{"formula": "silanol-terminated SiO₂ (α-cristobalite, (101) face) with 4.9 single ≡Si–OH sites per nm²", "case": "C atom (in C3H9O3Si; bonded to 3 H and Si; one of 2 alike) of the adsorbed product of the step O-SiMe3* + O3 → O-SiMe2(OOOMe)* (earlier: SiMe3(NMe2) binds at O-H and loses NMe2 as HNMe2), surface concentration Γ = 0.61 nm⁻²", "xc": "PBEsol ΔSCF on r2SCAN+rVV10 geometries", "remark": "its lab check passed, but had no case like this; the product may have lower forms", "binding energy E_b of the carbon 1s level with respect to the vacuum level of the surface without adsorbates (calibrated to one measured line) [eV]": 289.89}